Relaxed structures from a DFT study of Ag at the coincidence interface of Cu(111) with Mo(110)

They can include metastable forms and reference structures, such as a clean host or a free molecule. Learned potentials proposed many of the starting structures, and made any amorphous part.

A slab (AgCu119Mo64), relaxed in r2SCAN with the first 36 atoms held:
184
Lattice="0 8.7579 0 -12.641 0 0 0 0 32.21" pbc="T T F"
Mo -4.735 0.002 13.129
Mo -11.056 0.123 13.102
Mo -7.895 0.065 13.141
Mo -1.576 0.065 13.141
Mo -6.315 2.21 13.139
Mo -3.156 2.21 13.139
Mo -12.635 2.297 13.116
Mo -9.477 2.297 13.116
Mo -7.895 4.444 13.141
Mo -4.735 4.381 13.129
Mo -1.576 4.444 13.141
Mo -11.056 4.502 13.102
Mo -6.315 6.589 13.139
Mo -3.156 6.589 13.139
Mo -12.635 6.676 13.116
Mo -9.477 6.676 13.116
Cu -11.056 3.079 15.319
Cu -11.056 7.458 15.319
Cu -12.337 0.943 15.353
Cu -9.775 0.943 15.353
Cu -7.267 1.236 15.44
Cu -2.204 1.236 15.44
Cu -4.735 1.408 15.365
Cu -8.517 3.266 15.421
Cu -0.954 3.266 15.421
Cu -6.01 3.55 15.396
Cu -3.46 3.55 15.396
Cu -12.337 5.322 15.353
Cu -9.775 5.322 15.353
Cu -7.267 5.615 15.44
Cu -2.204 5.615 15.44
Cu -4.735 5.787 15.365
Cu -8.517 7.645 15.421
Cu -0.954 7.645 15.421
Cu -6.01 7.929 15.396
Cu -3.46 7.929 15.396
Mo -12.635 0.069 6.494
Mo -9.472 0.069 6.495
Mo -6.314 0.054 6.501
Mo -3.155 0.054 6.501
Mo -4.734 2.24 6.503
Mo -11.053 2.262 6.493
Mo -7.893 2.251 6.499
Mo -1.574 2.251 6.498
Mo -12.635 4.448 6.494
Mo -9.472 4.448 6.495
Mo -6.314 4.433 6.502
Mo -3.154 4.433 6.501
Mo -11.053 6.641 6.493
Mo -7.893 6.63 6.499
Mo -4.734 6.619 6.503
Mo -1.575 6.63 6.497
Mo -11.056 0.073 8.649
Mo -11.055 4.452 8.649
Mo -7.894 0.062 8.657
Mo -4.734 0.051 8.66
Mo -1.575 0.063 8.657
Mo -6.313 2.244 8.66
Mo -3.154 2.244 8.66
Mo -12.636 2.26 8.651
Mo -9.474 2.26 8.652
Mo -7.893 4.441 8.657
Mo -4.734 4.431 8.66
Mo -1.575 4.441 8.657
Mo -12.636 6.639 8.651
Mo -9.474 6.639 8.652
Mo -6.314 6.623 8.66
Mo -3.154 6.623 8.66
Mo -6.315 0.045 10.912
Mo -3.155 0.045 10.912
Mo -12.637 0.082 10.9
Mo -9.474 0.082 10.9
Mo -4.735 2.226 10.912
Mo -11.055 2.28 10.896
Mo -7.894 2.253 10.909
Mo -1.576 2.253 10.909
Mo -6.315 4.424 10.912
Mo -3.155 4.424 10.912
Mo -12.637 4.462 10.9
Mo -9.474 4.461 10.9
Mo -7.894 6.632 10.909
Mo -4.735 6.605 10.912
Mo -1.576 6.632 10.909
Mo -11.056 6.659 10.895
Cu -11.056 0.356 17.429
Cu -12.326 2.561 17.447
Cu -9.785 2.561 17.445
Cu -11.056 4.734 17.429
Cu -12.325 6.94 17.445
Cu -9.785 6.94 17.444
Cu -8.509 0.418 17.475
Cu -0.959 0.418 17.477
Cu -5.979 0.511 17.496
Cu -3.486 0.511 17.498
Cu -7.236 2.663 17.499
Cu -4.732 2.712 17.486
Cu -2.23 2.662 17.502
Cu -8.508 4.796 17.476
Cu -0.96 4.796 17.477
Cu -5.979 4.89 17.495
Cu -3.486 4.89 17.497
Cu -7.236 7.042 17.498
Cu -2.23 7.042 17.501
Cu -4.733 7.093 17.485
Cu -11.055 1.866 19.502
Cu -8.518 1.892 19.529
Cu -0.95 1.891 19.535
Cu -12.323 4.062 19.51
Cu -9.787 4.064 19.507
Cu -11.054 6.245 19.501
Cu -8.519 6.271 19.528
Cu -0.949 6.271 19.53
Cu -12.321 8.442 19.509
Cu -9.788 8.442 19.508
Cu -5.987 1.922 19.567
Cu -3.477 1.922 19.572
Cu -7.25 4.101 19.552
Cu -4.731 4.113 19.567
Cu -2.216 4.1 19.556
Cu -5.989 6.302 19.562
Cu -3.477 6.303 19.564
Cu -7.252 8.48 19.552
Cu -4.733 8.495 19.568
Cu -2.215 8.481 19.557
Cu -12.319 1.153 21.579
Cu -9.79 1.156 21.577
Cu -7.26 1.173 21.612
Cu -4.732 1.178 21.644
Cu -2.208 1.172 21.627
Cu -11.055 3.342 21.569
Cu -8.525 3.355 21.59
Cu -5.994 3.365 21.627
Cu -3.471 3.363 21.637
Cu -0.945 3.35 21.596
Cu -12.319 5.534 21.575
Cu -9.79 5.536 21.575
Cu -7.26 5.554 21.608
Cu -4.733 5.557 21.626
Cu -2.208 5.55 21.609
Cu -11.054 7.721 21.57
Cu -8.526 7.734 21.592
Cu -5.997 7.747 21.624
Cu -3.471 7.748 21.629
Cu -0.942 7.731 21.593
Cu -11.05 0.42 23.632
Cu -8.527 0.428 23.65
Cu -12.311 2.611 23.634
Cu -9.788 2.614 23.633
Cu -11.05 4.801 23.629
Cu -8.527 4.808 23.646
Cu -0.933 4.803 23.644
Cu -12.311 6.99 23.634
Cu -9.789 6.992 23.637
Cu -5.998 0.433 23.684
Cu -3.467 0.429 23.705
Cu -0.937 0.423 23.658
Cu -7.266 2.622 23.662
Cu -4.734 2.622 23.706
Cu -2.201 2.617 23.691
Cu -6.002 4.813 23.67
Cu -3.467 4.807 23.681
Cu -7.265 7.001 23.662
Cu -4.734 6.997 23.678
Cu -2.2 6.992 23.663
Cu -11.031 1.878 25.679
Cu -8.543 1.883 25.695
Cu -6.063 1.887 25.724
Cu -0.865 1.88 25.699
Cu -12.293 4.072 25.68
Cu -9.788 4.071 25.682
Cu -7.28 4.079 25.706
Cu -4.765 4.131 25.724
Cu -2.161 4.128 25.71
Cu -11.041 6.256 25.679
Cu -8.534 6.261 25.695
Cu -6.022 6.267 25.715
Cu -3.462 6.27 25.715
Cu -0.906 6.261 25.692
Cu -12.29 8.443 25.686
Cu -9.788 8.445 25.686
Cu -4.768 8.406 25.727
Cu -2.158 8.403 25.713
Cu -7.282 8.45 25.711
Ag -3.461 1.887 26.026

A slab (AgCu120Mo64), relaxed in r2SCAN with the first 36 atoms held:
185
Lattice="0 8.7579 0 -12.641 0 0 0 0 32.21" pbc="T T F"
Mo -4.735 0.002 13.129
Mo -11.056 0.123 13.102
Mo -7.895 0.065 13.141
Mo -1.576 0.065 13.141
Mo -6.315 2.21 13.139
Mo -3.156 2.21 13.139
Mo -12.635 2.297 13.116
Mo -9.477 2.297 13.116
Mo -7.895 4.444 13.141
Mo -4.735 4.381 13.129
Mo -1.576 4.444 13.141
Mo -11.056 4.502 13.102
Mo -6.315 6.589 13.139
Mo -3.156 6.589 13.139
Mo -12.635 6.676 13.116
Mo -9.477 6.676 13.116
Cu -11.056 3.079 15.319
Cu -11.056 7.458 15.319
Cu -12.337 0.943 15.353
Cu -9.775 0.943 15.353
Cu -7.267 1.236 15.44
Cu -2.204 1.236 15.44
Cu -4.735 1.408 15.365
Cu -8.517 3.266 15.421
Cu -0.954 3.266 15.421
Cu -6.01 3.55 15.396
Cu -3.46 3.55 15.396
Cu -12.337 5.322 15.353
Cu -9.775 5.322 15.353
Cu -7.267 5.615 15.44
Cu -2.204 5.615 15.44
Cu -4.735 5.787 15.365
Cu -8.517 7.645 15.421
Cu -0.954 7.645 15.421
Cu -6.01 7.929 15.396
Cu -3.46 7.929 15.396
Ag 0 2.284 4.291
Mo -12.637 0.072 6.443
Mo -12.637 4.451 6.444
Mo -9.474 0.069 6.485
Mo -6.315 0.056 6.5
Mo -3.155 0.055 6.494
Mo -4.738 2.244 6.519
Mo -11.015 2.265 6.51
Mo -7.892 2.253 6.514
Mo -1.616 2.252 6.515
Mo -6.314 4.436 6.5
Mo -3.157 4.438 6.491
Mo -9.473 4.452 6.488
Mo -11.063 6.643 6.485
Mo -7.901 6.632 6.5
Mo -4.729 6.622 6.504
Mo -1.569 6.631 6.49
Mo -11.056 0.072 8.645
Mo -12.637 2.262 8.644
Mo -11.057 4.459 8.646
Mo -12.637 6.641 8.64
Mo -7.892 0.061 8.66
Mo -4.737 0.05 8.664
Mo -1.576 0.06 8.654
Mo -6.314 2.246 8.664
Mo -3.17 2.246 8.682
Mo -9.46 2.261 8.673
Mo -7.893 4.447 8.661
Mo -4.737 4.435 8.664
Mo -1.575 4.447 8.653
Mo -9.478 6.641 8.652
Mo -6.314 6.625 8.661
Mo -3.153 6.625 8.66
Mo -6.315 0.045 10.914
Mo -3.153 0.044 10.913
Mo -12.637 0.083 10.897
Mo -9.476 0.081 10.902
Mo -4.733 2.227 10.912
Mo -11.057 2.281 10.894
Mo -7.896 2.254 10.909
Mo -1.574 2.254 10.908
Mo -6.315 4.426 10.914
Mo -3.152 4.427 10.914
Mo -12.637 4.462 10.897
Mo -9.476 4.464 10.901
Mo -7.896 6.633 10.911
Mo -4.733 6.606 10.913
Mo -1.574 6.633 10.909
Mo -11.058 6.66 10.896
Cu -11.056 0.358 17.431
Cu -12.325 2.563 17.446
Cu -9.786 2.564 17.447
Cu -11.056 4.737 17.431
Cu -12.325 6.942 17.447
Cu -9.786 6.943 17.447
Cu -8.51 0.42 17.477
Cu -0.959 0.419 17.476
Cu -5.981 0.512 17.495
Cu -3.487 0.511 17.495
Cu -7.238 2.665 17.499
Cu -4.734 2.714 17.483
Cu -2.23 2.663 17.499
Cu -8.51 4.799 17.477
Cu -0.959 4.798 17.477
Cu -5.981 4.891 17.495
Cu -3.487 4.89 17.495
Cu -7.238 7.043 17.499
Cu -2.23 7.042 17.499
Cu -4.734 7.093 17.483
Cu -11.055 1.869 19.505
Cu -8.52 1.895 19.532
Cu -0.948 1.893 19.53
Cu -12.321 4.065 19.511
Cu -9.788 4.066 19.512
Cu -11.055 6.248 19.505
Cu -8.52 6.274 19.532
Cu -0.948 6.272 19.531
Cu -12.321 8.444 19.511
Cu -9.788 8.445 19.512
Cu -5.991 1.924 19.562
Cu -3.478 1.923 19.562
Cu -7.253 4.103 19.553
Cu -4.734 4.115 19.563
Cu -2.215 4.102 19.552
Cu -5.991 6.303 19.562
Cu -3.478 6.302 19.562
Cu -7.253 8.482 19.553
Cu -4.734 8.494 19.563
Cu -2.215 8.481 19.552
Cu -12.319 1.157 21.58
Cu -9.791 1.158 21.582
Cu -7.262 1.176 21.613
Cu -4.735 1.181 21.626
Cu -2.208 1.174 21.61
Cu -11.055 3.344 21.576
Cu -8.527 3.357 21.596
Cu -5.998 3.37 21.623
Cu -3.472 3.369 21.622
Cu -0.943 3.354 21.593
Cu -12.319 5.536 21.58
Cu -9.791 5.537 21.582
Cu -7.262 5.555 21.613
Cu -4.735 5.559 21.626
Cu -2.208 5.553 21.61
Cu -11.055 7.723 21.576
Cu -8.527 7.735 21.596
Cu -5.998 7.749 21.623
Cu -3.472 7.748 21.622
Cu -0.943 7.733 21.593
Cu -11.053 0.421 23.637
Cu -12.317 2.612 23.64
Cu -9.79 2.613 23.642
Cu -11.053 4.8 23.637
Cu -12.317 6.991 23.64
Cu -9.79 6.992 23.642
Cu -8.526 0.428 23.654
Cu -5.998 0.436 23.677
Cu -3.469 0.435 23.675
Cu -0.94 0.427 23.651
Cu -7.262 2.623 23.668
Cu -4.733 2.626 23.68
Cu -2.204 2.622 23.665
Cu -8.526 4.807 23.654
Cu -5.998 4.815 23.677
Cu -3.469 4.814 23.675
Cu -0.94 4.806 23.651
Cu -7.262 7.002 23.668
Cu -4.733 7.005 23.68
Cu -2.204 7.001 23.665
Cu -11.051 1.88 25.682
Cu -8.527 1.885 25.697
Cu -5.997 1.891 25.716
Cu -3.463 1.891 25.714
Cu -0.934 1.884 25.693
Cu -12.312 4.071 25.684
Cu -9.789 4.071 25.686
Cu -7.263 4.078 25.708
Cu -4.73 4.082 25.717
Cu -2.198 4.078 25.704
Cu -11.051 6.259 25.681
Cu -8.527 6.264 25.697
Cu -5.997 6.27 25.716
Cu -3.463 6.27 25.713
Cu -0.934 6.263 25.693
Cu -12.312 8.45 25.684
Cu -9.789 8.45 25.686
Cu -7.263 8.457 25.708
Cu -4.73 8.46 25.718
Cu -2.198 8.457 25.704

A slab (AgCu120Mo64), relaxed in r2SCAN with the first 36 atoms held:
185
Lattice="0 8.7579 0 -12.641 0 0 0 0 32.21" pbc="T T F"
Mo -4.735 0.002 13.129
Mo -11.056 0.123 13.102
Mo -7.895 0.065 13.141
Mo -1.576 0.065 13.141
Mo -6.315 2.21 13.139
Mo -3.156 2.21 13.139
Mo -12.635 2.297 13.116
Mo -9.477 2.297 13.116
Mo -7.895 4.444 13.141
Mo -4.735 4.381 13.129
Mo -1.576 4.444 13.141
Mo -11.056 4.502 13.102
Mo -6.315 6.589 13.139
Mo -3.156 6.589 13.139
Mo -12.635 6.676 13.116
Mo -9.477 6.676 13.116
Cu -11.056 3.079 15.319
Cu -11.056 7.458 15.319
Cu -12.337 0.943 15.353
Cu -9.775 0.943 15.353
Cu -7.267 1.236 15.44
Cu -2.204 1.236 15.44
Cu -4.735 1.408 15.365
Cu -8.517 3.266 15.421
Cu -0.954 3.266 15.421
Cu -6.01 3.55 15.396
Cu -3.46 3.55 15.396
Cu -12.337 5.322 15.353
Cu -9.775 5.322 15.353
Cu -7.267 5.615 15.44
Cu -2.204 5.615 15.44
Cu -4.735 5.787 15.365
Cu -8.517 7.645 15.421
Cu -0.954 7.645 15.421
Cu -6.01 7.929 15.396
Cu -3.46 7.929 15.396
Mo -12.637 0.074 6.493
Mo -9.474 0.073 6.492
Mo -6.315 0.059 6.499
Mo -3.156 0.059 6.499
Mo -4.736 2.246 6.5
Mo -11.056 2.266 6.491
Mo -7.894 2.256 6.496
Mo -1.577 2.256 6.496
Mo -6.315 4.438 6.499
Mo -3.156 4.439 6.498
Mo -12.638 4.452 6.493
Mo -9.474 4.453 6.493
Mo -11.056 6.645 6.491
Mo -7.894 6.635 6.496
Mo -4.735 6.625 6.5
Mo -1.576 6.635 6.496
Mo -11.056 0.077 8.647
Mo -12.637 2.264 8.65
Mo -9.475 2.263 8.649
Mo -11.056 4.456 8.647
Mo -12.637 6.643 8.65
Mo -9.475 6.642 8.649
Mo -7.894 0.066 8.655
Mo -4.735 0.055 8.658
Mo -1.576 0.066 8.655
Mo -6.315 2.248 8.657
Mo -3.156 2.248 8.657
Mo -7.895 4.445 8.655
Mo -4.735 4.434 8.658
Mo -1.576 4.445 8.655
Mo -6.314 6.627 8.657
Mo -3.156 6.627 8.657
Mo -6.315 0.047 10.91
Mo -3.155 0.047 10.91
Mo -12.637 0.084 10.899
Mo -9.474 0.084 10.898
Mo -4.736 2.228 10.91
Mo -11.056 2.281 10.894
Mo -7.894 2.255 10.907
Mo -1.576 2.255 10.908
Mo -6.316 4.426 10.91
Mo -3.155 4.426 10.911
Mo -12.637 4.463 10.899
Mo -9.475 4.463 10.898
Mo -7.895 6.634 10.907
Mo -4.735 6.607 10.91
Mo -1.576 6.634 10.908
Mo -11.056 6.66 10.894
Cu -11.056 0.356 17.427
Cu -12.326 2.563 17.445
Cu -9.785 2.564 17.446
Cu -11.056 4.736 17.43
Cu -12.326 6.939 17.446
Cu -9.787 6.941 17.448
Cu -8.51 0.42 17.477
Cu -0.961 0.417 17.473
Cu -5.982 0.511 17.499
Cu -3.489 0.511 17.494
Cu -7.237 2.664 17.501
Cu -4.737 2.713 17.485
Cu -2.233 2.664 17.498
Cu -8.51 4.799 17.478
Cu -0.96 4.796 17.475
Cu -5.982 4.89 17.499
Cu -3.489 4.89 17.496
Cu -7.24 7.043 17.503
Cu -2.231 7.04 17.5
Cu -4.734 7.092 17.487
Cu -11.054 1.868 19.498
Cu -8.52 1.895 19.531
Cu -0.951 1.893 19.523
Cu -12.322 4.066 19.511
Cu -9.788 4.067 19.513
Cu -11.057 6.243 19.506
Cu -8.524 6.273 19.538
Cu -0.948 6.268 19.532
Cu -12.322 8.441 19.504
Cu -9.79 8.444 19.509
Cu -2.217 8.479 19.549
Cu -5.992 1.922 19.57
Cu -3.481 1.923 19.561
Cu -7.256 4.102 19.557
Cu -4.735 4.114 19.566
Cu -2.218 4.103 19.553
Cu -5.992 6.303 19.566
Cu -3.477 6.301 19.568
Cu -7.257 8.481 19.559
Cu -4.734 8.493 19.569
Cu -12.321 1.155 21.562
Cu -9.791 1.158 21.576
Cu -7.267 1.174 21.621
Cu -4.734 1.179 21.635
Cu -2.211 1.174 21.603
Cu -11.055 3.343 21.57
Cu -8.531 3.355 21.603
Cu -6 3.369 21.627
Cu -3.472 3.368 21.626
Cu -0.946 3.354 21.587
Cu -12.321 5.532 21.59
Cu -9.796 5.536 21.593
Cu -7.265 5.555 21.615
Cu -4.736 5.56 21.629
Cu -2.206 5.552 21.62
Cu -11.058 7.719 21.569
Cu -8.533 7.736 21.604
Cu -6 7.748 21.628
Cu -3.469 7.748 21.63
Cu -0.943 7.729 21.587
Cu -11.058 0.42 23.62
Cu -0.94 0.426 23.634
Cu -12.319 2.606 23.623
Cu -9.796 2.609 23.646
Cu -11.059 4.79 23.648
Cu -12.319 6.99 23.642
Cu -8.537 0.428 23.667
Cu -6 0.437 23.682
Cu -3.462 0.436 23.688
Cu -7.265 2.624 23.671
Cu -4.735 2.628 23.683
Cu -2.203 2.619 23.665
Cu -8.53 4.809 23.658
Cu -6 4.817 23.678
Cu -3.47 4.817 23.679
Cu -0.939 4.795 23.662
Cu -9.799 6.995 23.654
Cu -7.267 7.004 23.671
Cu -4.734 7.007 23.683
Cu -2.199 7.004 23.678
Cu -11.031 1.889 25.675
Cu -8.521 1.887 25.704
Cu -6 1.893 25.719
Cu -3.475 1.894 25.72
Cu -0.962 1.896 25.681
Cu -12.315 4.057 25.707
Cu -9.784 4.074 25.693
Cu -7.263 4.082 25.711
Cu -4.736 4.086 25.72
Cu -2.209 4.081 25.71
Cu -11.052 6.246 25.689
Cu -0.937 6.25 25.701
Cu -8.529 6.268 25.702
Cu -6 6.274 25.716
Cu -3.466 6.274 25.719
Cu -12.314 8.418 25.672
Cu -9.798 8.452 25.711
Cu -7.266 8.459 25.714
Cu -4.732 8.462 25.723
Cu -2.192 8.46 25.731
Ag -12.32 1.135 27.746

A slab (AgCu119Mo64), relaxed in r2SCAN with the first 36 atoms held:
184
Lattice="0 8.7579 0 -12.641 0 0 0 0 32.21" pbc="T T F"
Mo -4.735 0.002 13.129
Mo -11.056 0.123 13.102
Mo -7.895 0.065 13.141
Mo -1.576 0.065 13.141
Mo -6.315 2.21 13.139
Mo -3.156 2.21 13.139
Mo -12.635 2.297 13.116
Mo -9.477 2.297 13.116
Mo -7.895 4.444 13.141
Mo -4.735 4.381 13.129
Mo -1.576 4.444 13.141
Mo -11.056 4.502 13.102
Mo -6.315 6.589 13.139
Mo -3.156 6.589 13.139
Mo -12.635 6.676 13.116
Mo -9.477 6.676 13.116
Cu -11.056 3.079 15.319
Cu -11.056 7.458 15.319
Cu -12.337 0.943 15.353
Cu -9.775 0.943 15.353
Cu -7.267 1.236 15.44
Cu -2.204 1.236 15.44
Cu -4.735 1.408 15.365
Cu -8.517 3.266 15.421
Cu -0.954 3.266 15.421
Cu -6.01 3.55 15.396
Cu -3.46 3.55 15.396
Cu -12.337 5.322 15.353
Cu -9.775 5.322 15.353
Cu -7.267 5.615 15.44
Cu -2.204 5.615 15.44
Cu -4.735 5.787 15.365
Cu -8.517 7.645 15.421
Cu -0.954 7.645 15.421
Cu -6.01 7.929 15.396
Cu -3.46 7.929 15.396
Mo -12.636 0.07 6.494
Mo -9.473 0.07 6.495
Mo -6.315 0.055 6.501
Mo -3.155 0.056 6.501
Mo -4.735 2.242 6.502
Mo -11.054 2.263 6.492
Mo -7.893 2.252 6.498
Mo -1.575 2.252 6.498
Mo -12.636 4.449 6.494
Mo -9.473 4.449 6.494
Mo -6.314 4.434 6.501
Mo -3.155 4.434 6.5
Mo -11.054 6.642 6.493
Mo -7.894 6.631 6.498
Mo -4.735 6.62 6.502
Mo -1.576 6.631 6.497
Mo -11.056 0.074 8.648
Mo -11.056 4.453 8.649
Mo -7.894 0.063 8.657
Mo -4.734 0.053 8.66
Mo -1.576 0.064 8.656
Mo -6.314 2.245 8.66
Mo -3.155 2.245 8.659
Mo -12.636 2.261 8.651
Mo -9.475 2.26 8.651
Mo -7.894 4.442 8.657
Mo -4.734 4.432 8.66
Mo -1.575 4.442 8.656
Mo -12.636 6.64 8.651
Mo -9.475 6.64 8.652
Mo -6.314 6.624 8.66
Mo -3.155 6.624 8.659
Mo -6.315 0.045 10.912
Mo -3.155 0.045 10.912
Mo -12.637 0.083 10.9
Mo -9.474 0.083 10.9
Mo -4.735 2.226 10.911
Mo -11.056 2.28 10.895
Mo -7.894 2.254 10.909
Mo -1.576 2.254 10.909
Mo -6.315 4.424 10.912
Mo -3.155 4.424 10.912
Mo -12.637 4.462 10.9
Mo -9.474 4.462 10.9
Mo -7.894 6.633 10.909
Mo -4.735 6.605 10.911
Mo -1.576 6.633 10.909
Mo -11.056 6.659 10.895
Cu -11.056 0.36 17.432
Cu -12.325 2.564 17.449
Cu -9.785 2.564 17.449
Cu -11.056 4.739 17.43
Cu -12.325 6.944 17.447
Cu -9.786 6.945 17.447
Cu -8.509 0.421 17.48
Cu -0.96 0.419 17.48
Cu -5.981 0.51 17.494
Cu -3.486 0.509 17.494
Cu -7.239 2.664 17.498
Cu -4.734 2.712 17.482
Cu -2.229 2.663 17.498
Cu -8.512 4.801 17.475
Cu -0.957 4.8 17.475
Cu -5.982 4.89 17.493
Cu -3.486 4.89 17.494
Cu -7.238 7.044 17.502
Cu -2.231 7.042 17.503
Cu -4.734 7.089 17.483
Cu -11.055 1.871 19.509
Cu -8.519 1.895 19.538
Cu -0.949 1.894 19.537
Cu -12.319 4.068 19.512
Cu -9.79 4.07 19.512
Cu -7.261 4.107 19.546
Cu -2.208 4.105 19.545
Cu -11.055 6.252 19.505
Cu -8.523 6.278 19.534
Cu -0.946 6.276 19.533
Cu -12.321 8.448 19.515
Cu -9.788 8.449 19.515
Cu -5.993 1.921 19.558
Cu -3.476 1.92 19.558
Cu -4.735 4.114 19.558
Cu -5.991 6.298 19.567
Cu -3.478 6.297 19.567
Cu -7.252 8.482 19.561
Cu -4.734 8.482 19.557
Cu -2.217 8.481 19.56
Cu -4.735 1.145 21.596
Cu -12.318 1.16 21.587
Cu -9.792 1.161 21.59
Cu -7.261 1.176 21.629
Cu -2.209 1.174 21.626
Cu -11.055 3.348 21.578
Cu -8.537 3.359 21.599
Cu -6.026 3.383 21.593
Cu -3.444 3.382 21.592
Cu -0.933 3.357 21.596
Cu -12.316 5.541 21.582
Cu -9.794 5.542 21.584
Cu -7.272 5.559 21.615
Cu -4.735 5.55 21.639
Cu -2.197 5.557 21.612
Cu -11.055 7.727 21.58
Cu -8.53 7.74 21.603
Cu -6.001 7.737 21.631
Cu -3.469 7.735 21.629
Cu -0.939 7.738 21.6
Cu -11.052 0.417 23.648
Cu -11.053 4.8 23.642
Cu -12.31 6.989 23.649
Cu -8.541 0.424 23.67
Cu -6.032 0.391 23.703
Cu -3.433 0.39 23.701
Cu -0.923 0.423 23.667
Cu -12.302 2.609 23.651
Cu -9.804 2.61 23.652
Cu -7.323 2.621 23.689
Ag -4.733 2.627 23.726
Cu -2.142 2.619 23.687
Cu -8.539 4.809 23.662
Cu -0.926 4.808 23.66
Cu -6.028 4.865 23.697
Cu -3.437 4.865 23.696
Cu -9.796 6.99 23.651
Cu -7.282 7.004 23.682
Cu -4.733 7.009 23.696
Cu -2.183 7.002 23.679
Cu -11.049 1.871 25.699
Cu -8.541 1.879 25.727
Cu -0.917 1.878 25.723
Cu -12.309 4.064 25.695
Cu -9.79 4.065 25.698
Cu -7.26 4.078 25.727
Cu -2.198 4.077 25.724
Cu -11.05 6.25 25.695
Cu -8.531 6.257 25.712
Cu -6.001 6.289 25.742
Cu -3.457 6.289 25.741
Cu -0.927 6.256 25.708
Cu -12.305 8.44 25.702
Cu -9.794 8.44 25.705
Cu -7.278 8.453 25.742
Cu -4.729 8.475 25.742
Cu -2.18 8.452 25.738
Cu -6.038 1.873 25.829
Cu -3.42 1.873 25.826
Cu -4.729 4.133 25.827
